First-principles data

Calculations on lead zirconate titanate 50/50 (#99) (+1% strain along [110], no Poisson relaxation) with PBE yield a ⟨dNN⟩ of 2.046 Å and a largest Zr–ligand distance in the first coordination shell of 2.117 Å.

Calculations on a two-dimensional crystal of S2Se4Sn3 (uniaxial ΔL/L0 = +2% along the in-plane direction orthogonal to a shortest lattice vector) with HSE06@PBE yield a calculated minimum vertical band gap of 1.904 eV.